Formula & Space group & Method & Width of the photon-energy range with hyperbolic dispersion [eV] & Mean imaginary part of the interband dielectric function from 800 to 2500 nm \\
\hline
monoclinic Mg11 Pd1 Sr1 & #12 & r2SCAN & 0.00 & 49 \\